r2SCAN shifted to the HSE06 gap predicts that the sodium magnesium gallium sulfide NaMg2GaS4 (space group I-42m, No. 121) has a refractive index extrapolated to infinite wavelength of 2.02, a high-frequency relative permittivity of 4.09, a RI at 589 nm of 2.09, a Δn (long-wavelength limit) of 0.002, a 589 nm birefringence of 0.006 and an Abbe number Vd of 22.

r2SCAN+rVV10 shifted to the HSE06 gap predicts that Cs2HfI2Br4 (space group I4/mmm) has a refractive index extrapolated to infinite wavelength of 1.95, a high-frequency relative permittivity of 3.79, a RI at 589 nm of 2.02, a Δn (long-wavelength limit) of 0.056, a 589 nm birefringence of 0.076 and an Abbe number Vd of 17.

r2SCAN+rVV10 shifted to the HSE06 gap gives YbBrCl2 (space group C2/m, No. 12) a refractive index extrapolated to infinite wavelength of 1.83, a high-frequency relative permittivity of 3.34, a RI at 589 nm of 1.92, a Δn (long-wavelength limit) of 0.087, a 589 nm birefringence of 0.130 and an Abbe number Vd of 7.9.

r2SCAN shifted to the HSE06 gap gives ZnBeSi2N4 (space group I-4, No. 82) a refractive index extrapolated to infinite wavelength of 2.09, a high-frequency relative permittivity of 4.37, a RI at 589 nm of 2.13, a Δn (long-wavelength limit) of 0.002, a 589 nm birefringence of 0.001 and an Abbe number Vd of 46.

r2SCAN+rVV10 shifted to the HSE06 gap gives C4H13Na5O16P2 (space group C2/c) a refractive index extrapolated to infinite wavelength of 1.51, a high-frequency relative permittivity of 2.29, a RI at 589 nm of 1.52, a Δn (long-wavelength limit) of 0.077, a 589 nm birefringence of 0.081 and an Abbe number Vd of 73.

r2SCAN shifted to the HSE06 gap gives the lithium cerium bismuth selenide Li3CeBi2Se6 (space group C2/m, No. 12) a refractive index extrapolated to infinite wavelength of 2.71, a high-frequency relative permittivity of 7.36, a RI at 589 nm of 2.89, a Δn (long-wavelength limit) of 0.093, a 589 nm birefringence of 0.116 and a direct-transition absorption onset at α = 1 × 10⁴ cm⁻¹ of 3.73 eV.

r2SCAN+U shifted to the HSE06 gap gives Mn6O7F5 (space group P1, No. 1) a refractive index extrapolated to infinite wavelength of 2.17, a high-frequency relative permittivity of 4.69, a RI at 589 nm of 2.39, a Δn (long-wavelength limit) of 0.287, a 589 nm birefringence of 0.345 and a direct-transition absorption onset at α = 1 × 10⁴ cm⁻¹ of 2.21 eV.

r2SCAN+U shifted to the HSE06 gap gives Ca2CoWO6 (space group C2/m) a refractive index extrapolated to infinite wavelength of 2.16, a high-frequency relative permittivity of 4.65, a RI at 589 nm of 2.24, a Δn (long-wavelength limit) of 0.011, a 589 nm birefringence of 0.005 and an Abbe number Vd of 19.

r2SCAN shifted to the HSE06 gap predicts that the strontium thorium zirconium nitride Sr2ThZrN4 (space group P2/m, No. 10) has a refractive index extrapolated to infinite wavelength of 2.76, a high-frequency relative permittivity of 7.60, a RI at 589 nm of 2.97, a Δn (long-wavelength limit) of 0.253, a 589 nm birefringence of 0.297 and a direct-transition absorption onset at α = 1 × 10⁴ cm⁻¹ of 1.08 eV.

r2SCAN shifted to the HSE06 gap predicts that Y3SbO7 (space group P-1, No. 2) has a refractive index extrapolated to infinite wavelength of 1.92, a high-frequency relative permittivity of 3.68, a RI at 589 nm of 1.95, a Δn (long-wavelength limit) of 0.021, a 589 nm birefringence of 0.022 and an Abbe number Vd of 46.

r2SCAN shifted to the HSE06 gap predicts that the potassium iron neptunium nitride KFeNpN3 (space group P-1, No. 2) has a refractive index extrapolated to infinite wavelength of 2.92, a high-frequency relative permittivity of 8.51, a RI at 589 nm of 3.49, a Δn (long-wavelength limit) of 1.242, a 589 nm birefringence of 2.112 and a direct-transition absorption onset at α = 1 × 10⁴ cm⁻¹ of 0.98 eV.

r2SCAN shifted to the HSE06 gap + spin-orbit coupling gives the thallium yttrium bismuth sulfide Tl3YBi2S6 (space group C2/m, No. 12) a refractive index extrapolated to infinite wavelength of 3.35, a high-frequency relative permittivity of 11.2, a RI at 589 nm of 4.24, a Δn (long-wavelength limit) of 0.073, a 589 nm birefringence of 0.122 and a direct-transition absorption onset at α = 1 × 10⁴ cm⁻¹ of 1.65 eV.

r2SCAN shifted to the HSE06 gap gives the palladium aluminum fluoride PdAlF6 (space group P-1, No. 2) a refractive index extrapolated to infinite wavelength of 1.67, a high-frequency relative permittivity of 2.80, a RI at 589 nm of 1.72, a Δn (long-wavelength limit) of 0.131, a 589 nm birefringence of 0.145 and an Abbe number Vd of 19.

r2SCAN shifted to the HSE06 gap predicts that the plutonium fluoride Pu2F5 (space group C2/c, No. 15) has a refractive index extrapolated to infinite wavelength of 2.14, a high-frequency relative permittivity of 4.58, a Δn (long-wavelength limit) of 0.720, a 589 nm birefringence of 1.150, a direct-transition absorption onset at α = 1 × 10⁴ cm⁻¹ of 1.53 eV and a computed absorption onset relative to the band gap of 0.01 eV.

r2SCAN+rVV10 shifted to the HSE06 gap gives Bi2O2BrCl (space group P4mm, No. 99) a refractive index extrapolated to infinite wavelength of 2.39, a high-frequency relative permittivity of 5.72, a RI at 589 nm of 2.49, a Δn (long-wavelength limit) of 0.179, a 589 nm birefringence of 0.202 and an Abbe number Vd of 19.

r2SCAN shifted to the HSE06 gap gives YMgCuP2 (space group P3m1) a refractive index extrapolated to infinite wavelength of 3.33, a high-frequency relative permittivity of 11.1, a RI at 589 nm of 4.54, a Δn (long-wavelength limit) of 0.041, a 589 nm birefringence of 0.264 and a direct-transition absorption onset at α = 1 × 10⁴ cm⁻¹ of 2.13 eV.

r2SCAN shifted to the HSE06 gap predicts that Y2Sc4C3S3 (space group C2/c, No. 15) has a refractive index extrapolated to infinite wavelength of 3.35, a high-frequency relative permittivity of 11.2, a RI at 589 nm of 3.52, a Δn (long-wavelength limit) of 0.314, a 589 nm birefringence of 0.366 and a direct-transition absorption onset at α = 1 × 10⁴ cm⁻¹ of 1.13 eV.

r2SCAN+U shifted to the HSE06 gap gives NiGa2O4 (space group P4122) a refractive index extrapolated to infinite wavelength of 1.93, a high-frequency relative permittivity of 3.73, a RI at 589 nm of 1.97, a Δn (long-wavelength limit) of 0.001, a 589 nm birefringence of 0.001 and an Abbe number Vd of 38.

r2SCAN+rVV10 shifted to the HSE06 gap gives the sodium indium tin bromide NaInSn2Br6 (space group P1, No. 1) a refractive index extrapolated to infinite wavelength of 2.14, a high-frequency relative permittivity of 4.58, a RI at 589 nm of 2.27, a Δn (long-wavelength limit) of 0.122, a 589 nm birefringence of 0.158 and an Abbe number Vd of 11.

r2SCAN+U shifted to the HSE06 gap gives La2MnCrO6 (space group P21/c) a refractive index extrapolated to infinite wavelength of 2.23, a high-frequency relative permittivity of 4.98, a RI at 589 nm of 2.34, a Δn (long-wavelength limit) of 0.057, a 589 nm birefringence of 0.086 and a direct-transition absorption onset at α = 1 × 10⁴ cm⁻¹ of 2.57 eV.

r2SCAN shifted to the HSE06 gap gives the lithium protactinium uranium nitride Li2PaUN4 (space group I-4m2, No. 119) a refractive index extrapolated to infinite wavelength of 2.58, a high-frequency relative permittivity of 6.66, a RI at 589 nm of 2.77, a Δn (long-wavelength limit) of 0.006, a 589 nm birefringence of 0.035 and a direct-transition absorption onset at α = 1 × 10⁴ cm⁻¹ of 2.55 eV.

r2SCAN+rVV10 shifted to the HSE06 gap predicts that Sr4SCl6 (space group P42/nmc) has a refractive index extrapolated to infinite wavelength of 1.73, a high-frequency relative permittivity of 2.99, a RI at 589 nm of 1.76, a Δn (long-wavelength limit) of 0.007, a 589 nm birefringence of 0.007 and an Abbe number Vd of 36.

r2SCAN shifted to the HSE06 gap gives AgBi4F13 (space group I-4) a refractive index extrapolated to infinite wavelength of 1.78, a high-frequency relative permittivity of 3.18, a RI at 589 nm of 1.81, a Δn (long-wavelength limit) of 0.010, a 589 nm birefringence of 0.011 and an Abbe number Vd of 48.

r2SCAN shifted to the HSE06 gap gives Tb4GaSbS9 (space group Aea2, No. 41) a refractive index extrapolated to infinite wavelength of 2.65, a high-frequency relative permittivity of 7.04, a RI at 589 nm of 2.84, a Δn (long-wavelength limit) of 0.120, a 589 nm birefringence of 0.159 and an Abbe number Vd of 11.

r2SCAN shifted to the HSE06 gap predicts that the barium strontium hydride BaSr2H6 (space group Immm, No. 71) has a refractive index extrapolated to infinite wavelength of 1.81, a high-frequency relative permittivity of 3.27, a RI at 589 nm of 1.88, a Δn (long-wavelength limit) of 0.005, a 589 nm birefringence of 0.006 and a direct-transition absorption onset at α = 1 × 10⁴ cm⁻¹ of 3.52 eV.

r2SCAN+U+rVV10 shifted to the HSE06 gap gives the radium cobalt chloride RaCoCl4 (space group I4_1/amd, No. 141) a refractive index extrapolated to infinite wavelength of 1.65, a high-frequency relative permittivity of 2.73, a RI at 589 nm of 1.67, a Δn (long-wavelength limit) of 0.028, a 589 nm birefringence of 0.031 and an Abbe number Vd of 41.

r2SCAN+rVV10 shifted to the HSE06 gap gives Cs2PuBr4Cl2 (space group C2/m) a refractive index extrapolated to infinite wavelength of 1.85, a high-frequency relative permittivity of 3.44, a RI at 589 nm of 1.94, a Δn (long-wavelength limit) of 0.077, a 589 nm birefringence of 0.122 and a direct-transition absorption onset at α = 1 × 10⁴ cm⁻¹ of 2.33 eV.

r2SCAN+rVV10 shifted to the HSE06 gap predicts that C21H15FO2S (space group P2_1, No. 4) has a refractive index extrapolated to infinite wavelength of 1.90, a high-frequency relative permittivity of 3.61, a RI at 589 nm of 1.99, a Δn (long-wavelength limit) of 0.551, a 589 nm birefringence of 0.697 and an Abbe number Vd of 11.

r2SCAN+rVV10 shifted to the HSE06 gap gives TlIrH2Cl8 (space group P-1, No. 2) a refractive index extrapolated to infinite wavelength of 2.09, a high-frequency relative permittivity of 4.37, a RI at 589 nm of 2.33, a Δn (long-wavelength limit) of 0.461, a 589 nm birefringence of 0.784 and a direct-transition absorption onset at α = 1 × 10⁴ cm⁻¹ of 2.23 eV.

r2SCAN+rVV10 shifted to the HSE06 gap predicts that C8H4Cu2IN5 (space group C2/c, No. 15) has a refractive index extrapolated to infinite wavelength of 2.06, a high-frequency relative permittivity of 4.22, a RI at 589 nm of 2.19, a Δn (long-wavelength limit) of 0.204, a 589 nm birefringence of 0.241 and a direct-transition absorption onset at α = 1 × 10⁴ cm⁻¹ of 2.61 eV.

r2SCAN shifted to the HSE06 gap predicts that the lanthanum copper oxide LaCuO3 (space group P2_1/c, No. 14) has a refractive index extrapolated to infinite wavelength of 2.23, a high-frequency relative permittivity of 4.96, a RI at 589 nm of 2.42, a Δn (long-wavelength limit) of 0.375, a 589 nm birefringence of 0.483 and a direct-transition absorption onset at α = 1 × 10⁴ cm⁻¹ of 2.70 eV.

r2SCAN+rVV10 shifted to the HSE06 gap gives CsPd2S3 (space group R-3m) a refractive index extrapolated to infinite wavelength of 2.87, a high-frequency relative permittivity of 8.21, a RI at 589 nm of 4.04, a Δn (long-wavelength limit) of 0.597, a 589 nm birefringence of 1.704 and a direct-transition absorption onset at α = 1 × 10⁴ cm⁻¹ of 1.84 eV.